Simulation summary

Within r²SCAN, trigonal SrPtPoO6 (No. 149) is found to have a CBM effective mass of 1.20 m_0. rhombohedral Rb8I3BrCl4 (No. 166) was studied in r2SCAN+rVV10, where its CBM effective mass equals 0.40 m_0.